r2SCAN+rVV10 predicts that Bi3KO3SIF (#11) has a net magnetic moment of 0.00 μB/atom. r²SCAN gives the (111) surface of Ga4Cd2Cu5Na (#127) a surface energy of 0.86 J/m2. r²SCAN predicts that AgPd2Se (#63) has a density of 9.88 g/cm³, a cohesive energy of 3.49 eV/atom and a states at Fermi level of 0.426 per eV per atom. HSE06+D3 gives SbAsTeSeS (P21/c) a net magnetic moment of 0.00 μB/atom.